DFT results

1. amorphous mixed oxide of indium, gallium and zinc in the atomic proportions 1:1:2, O atom (bonded to 2 In and 1 Zn; 2.87 Å from the defect) at interstitial H (charge -1; as a hydroxyl; nearest metals Ga at 2.5 Å, In at 2.7 Å, Ga at 2.8 Å, In at 3.0 Å and Zn at 3.1 Å): r2SCAN meta-GGA (remark: not checked against measurements; a learned potential made the glass; the structure isn't a minimum in HSE06; metals trap two of the electrons, and in HSE06 such forms are almost never as stable as charge +1; includes a lasting rearrangement of the glass; without the cell's charged background, about 0.2 eV higher per unit of positive charge; with the core hole its sign may differ) initial-state O 1s binding energy relative to the average for oxygen in the defect-free film -0.10 eV, initial-state ΔBE(O 1s) vs. the same atom without the defect 0.38 eV
2. low-density non-crystalline InGaZnO4 (mass density 5.24 g/cm³), O atom (bonded to 1 In, 1 Ga and 1 Zn; 3.79 Å from the defect) at interstitial H (charge -1; as H on metal; nearest metals In at 1.8 Å, In at 1.9 Å, Zn at 2.8 Å, Zn at 3.0 Å and Zn at 3.3 Å): r2SCAN meta-GGA (remark: not checked against measurements; a learned potential made the glass; usually not the lowest form at this charge; includes a lasting rearrangement of the glass; without the cell's charged background, about 0.2 eV higher per unit of positive charge; with the core hole its sign may differ) initial-state O 1s binding energy relative to the average for oxygen in the defect-free film -0.47 eV, initial-state ΔBE(O 1s) vs. the same atom without the defect -0.07 eV
3. amorphous mixed oxide of indium, gallium and zinc in the atomic proportions 1:3:6, O atom (bonded to 2 Ga and 2 Zn; 2.79 Å from the defect) at interstitial H (charge +1; as a hydroxyl; nearest metals Ga at 2.3 Å, Zn at 2.5 Å, In at 2.6 Å, In at 2.9 Å and Ga at 2.9 Å): r2SCAN meta-GGA (remark: not checked against measurements; a learned potential made the glass; without the cell's charged background, about 0.2 eV higher per unit of positive charge; with the core hole its sign may differ) initial-state O 1s binding energy relative to the average for oxygen in the defect-free film -0.50 eV, initial-state ΔBE(O 1s) vs. the same atom without the defect 0.02 eV
4. amorphous In-Ga-Zn oxide (In:Ga:Zn = 2:1:1), O atom (bonded to 1 In, 2 Ga and 1 Zn; 3.00 Å from the defect) at an O vacancy (charge 0; the missing O was bonded to 3 In and 1 Zn; nearest metals In at 1.8 Å, In at 2.0 Å, Zn at 2.1 Å, In at 2.6 Å and Ga at 3.3 Å): r2SCAN meta-GGA (remark: not checked against measurements; a learned potential made the glass; with the core hole its sign may differ) initial-state O 1s binding energy relative to the average for oxygen in the defect-free film 0.72 eV, initial-state ΔBE(O 1s) vs. the same atom without the defect 0.19 eV
5. amorphous In-Ga-Zn oxide (In:Ga:Zn = 5:1:3), O atom (bonded to 2 In and 2 Zn; 3.43 Å from the defect) at interstitial H (charge -1; as a hydroxyl; nearest metals Zn at 2.7 Å, In at 2.8 Å, In at 2.8 Å, In at 2.8 Å and Zn at 2.9 Å): r2SCAN meta-GGA (remark: not checked against measurements; a learned potential made the glass; it may ionize in a larger cell; metals trap two of the electrons, and in HSE06 such forms are almost never as stable as charge +1; includes a lasting rearrangement of the glass; without the cell's charged background, about 0.2 eV higher per unit of positive charge; with the core hole its sign may differ) initial-state O 1s binding energy relative to the average for oxygen in the defect-free film -0.02 eV, initial-state ΔBE(O 1s) vs. the same atom without the defect 0.17 eV
6. amorphous mixed oxide of indium, gallium and zinc in the atomic proportions 3:1:1, O atom (bonded to 3 Ga; 3.51 Å from the defect) at interstitial H (charge -1; as H on metal; nearest metals Zn at 1.7 Å, In at 1.9 Å, Zn at 2.5 Å, Ga at 3.0 Å and In at 3.1 Å): r2SCAN meta-GGA (remark: not checked against measurements; a learned potential made the glass; usually not the lowest form at this charge; without the cell's charged background, about 0.2 eV higher per unit of positive charge; with the core hole its sign may differ) initial-state O 1s binding energy relative to the average for oxygen in the defect-free film 0.78 eV, initial-state ΔBE(O 1s) vs. the same atom without the defect 0.08 eV
7. amorphous In-Ga-Zn oxide (In:Ga:Zn = 3:1:2), O atom (bonded to 1 Ga and 3 Zn; 2.96 Å from the defect) at an O vacancy holding two H (charge +2; as one H on metal and a hydroxyl; the missing O was bonded to 2 In and 1 Ga; nearest metals Ga at 1.8 Å, In at 2.2 Å, In at 2.4 Å, Ga at 3.4 Å and Zn at 3.5 Å): r2SCAN meta-GGA (remark: not checked against measurements; a learned potential made the glass; without the cell's charged background, about 0.2 eV higher per unit of positive charge; with the core hole its sign may differ) initial-state O 1s binding energy relative to the average for oxygen in the defect-free film 0.56 eV, initial-state ΔBE(O 1s) vs. the same atom without the defect 0.03 eV
8. In-Zn-O in the amorphous phase (In:Zn at. ratio 1:5), O atom (bonded to 1 In and 3 Zn; 3.94 Å from the defect) at interstitial H (charge -1; as a hydroxyl; nearest metals Zn at 2.3 Å, Zn at 2.3 Å, Zn at 2.6 Å, Zn at 2.7 Å and Zn at 2.9 Å): r2SCAN meta-GGA (remark: not checked against measurements; a learned potential made the glass; it may ionize in a larger cell; metals trap two of the electrons, and in HSE06 such forms are almost never as stable as charge +1; without the cell's charged background, about 0.2 eV higher per unit of positive charge; with the core hole its sign may differ) initial-state O 1s binding energy relative to the average for oxygen in the defect-free film -0.04 eV, initial-state ΔBE(O 1s) vs. the same atom without the defect -0.23 eV
9. Ga-Zn-O in the amorphous phase (Ga:Zn at. ratio 5:1), O atom (bonded to 2 Ga and 2 Zn; 3.19 Å from the defect) at interstitial H (charge +1; as a hydroxyl; nearest metals Zn at 2.4 Å, Ga at 2.6 Å, Ga at 2.6 Å, Zn at 2.8 Å and Zn at 2.8 Å): r2SCAN meta-GGA (remark: not checked against measurements; a learned potential made the glass; without the cell's charged background, about 0.2 eV higher per unit of positive charge; with the core hole its sign may differ) initial-state O 1s binding energy relative to the average for oxygen in the defect-free film 0.08 eV, initial-state ΔBE(O 1s) vs. the same atom without the defect -0.01 eV
10. In-Zn-O in the amorphous phase (In:Zn at. ratio 1:1), O atom (bonded to 2 In and 1 Zn; 3.79 Å from the defect) at an O vacancy (charge 0; the missing O was bonded to 3 In and 1 Zn; nearest metals Zn at 1.9 Å, In at 2.1 Å, In at 2.2 Å, In at 2.7 Å and Zn at 3.3 Å): r2SCAN meta-GGA (remark: not checked against measurements; a learned potential made the glass; the structure isn't a minimum in HSE06; it may ionize in a larger cell; with the core hole its sign may differ) initial-state O 1s binding energy relative to the average for oxygen in the defect-free film -0.54 eV, initial-state ΔBE(O 1s) vs. the same atom without the defect -0.01 eV
11. amorphous mixed oxide of indium, gallium and zinc in the atomic proportions 10:1:1, O atom (bonded to 2 In and 1 Zn; to 3 In and 1 Zn without the defect; 3.00 Å from the defect) at an O vacancy holding one H (charge +1; as H on metal; the missing O was bonded to 3 In; nearest metals In at 2.1 Å, In at 2.3 Å, In at 2.4 Å, In at 2.9 Å and Zn at 3.2 Å): r2SCAN meta-GGA (remark: not checked against measurements; a learned potential made the glass; without the cell's charged background, about 0.2 eV higher per unit of positive charge; with the core hole its sign may differ) initial-state O 1s binding energy relative to the average for oxygen in the defect-free film 0.13 eV, initial-state ΔBE(O 1s) vs. the same atom without the defect -0.13 eV
12. amorphous In-Ga-Zn oxide (In:Ga:Zn = 1:3:2), O atom (bonded to 3 Ga; 3.50 Å from the defect) at interstitial H (charge +1; as a hydroxyl; nearest metals Ga at 2.5 Å, Ga at 2.6 Å, In at 2.9 Å, In at 3.3 Å and Zn at 3.5 Å): r2SCAN meta-GGA (remark: not checked against measurements; a learned potential made the glass; without the cell's charged background, about 0.2 eV higher per unit of positive charge; with the core hole its sign may differ) initial-state O 1s binding energy relative to the average for oxygen in the defect-free film -0.45 eV, initial-state ΔBE(O 1s) vs. the same atom without the defect 0.30 eV
13. amorphous mixed oxide of indium, gallium and zinc in the atomic proportions 4:2:3, O atom (bonded to 1 In, 1 Ga and 1 Zn; 3.17 Å from the defect) at interstitial H (charge -1; as a hydroxyl; nearest metals Ga at 2.3 Å, Zn at 2.5 Å, Zn at 2.5 Å, Zn at 2.5 Å and Ga at 2.6 Å): r2SCAN meta-GGA (remark: not checked against measurements; a learned potential made the glass; it may ionize in a larger cell; metals trap two of the electrons, and in HSE06 such forms are almost never as stable as charge +1; without the cell's charged background, about 0.2 eV higher per unit of positive charge; with the core hole its sign may differ) initial-state O 1s binding energy relative to the average for oxygen in the defect-free film -0.07 eV, initial-state ΔBE(O 1s) vs. the same atom without the defect 0.05 eV
14. In-Ga-O in the amorphous phase (In:Ga at. ratio 1:1), O atom (bonded to 2 In and 1 Ga; 3.52 Å from the defect) at an O vacancy (charge 0; the missing O was bonded to 4 In; nearest metals In at 1.7 Å, In at 2.1 Å, In at 2.5 Å, In at 2.6 Å and Ga at 3.8 Å): r2SCAN meta-GGA (remark: not checked against measurements; a learned potential made the glass; includes a lasting rearrangement of the glass; with the core hole its sign may differ) initial-state O 1s binding energy relative to the average for oxygen in the defect-free film -0.31 eV, initial-state ΔBE(O 1s) vs. the same atom without the defect 0.10 eV
15. amorphous mixed oxide of indium, gallium and zinc in the atomic proportions 2:2:1, O atom (bonded to 1 In, 1 Ga and 2 Zn; 3.93 Å from the defect) at interstitial H (charge -1; as H on metal; nearest metals Zn at 1.6 Å, In at 2.3 Å, In at 2.6 Å, Ga at 3.4 Å and In at 3.6 Å): r2SCAN meta-GGA (remark: not checked against measurements; a learned potential made the glass; usually not the lowest form at this charge; without the cell's charged background, about 0.2 eV higher per unit of positive charge; with the core hole its sign may differ) initial-state O 1s binding energy relative to the average for oxygen in the defect-free film 0.05 eV, initial-state ΔBE(O 1s) vs. the same atom without the defect 0.06 eV
16. In-Ga-O in the amorphous phase (In:Ga at. ratio 2:1), O atom (bonded to 2 In and 2 Ga; 3.03 Å from the defect) at an O vacancy (charge +2; the missing O was bonded to 1 In and 2 Ga; nearest metals Ga at 2.1 Å, In at 2.4 Å, Ga at 2.6 Å, In at 3.3 Å and In at 3.3 Å): r2SCAN meta-GGA (remark: not checked against measurements; a learned potential made the glass; without the cell's charged background, about 0.2 eV higher per unit of positive charge; with the core hole its sign may differ) initial-state O 1s binding energy relative to the average for oxygen in the defect-free film 0.06 eV, initial-state ΔBE(O 1s) vs. the same atom without the defect -0.11 eV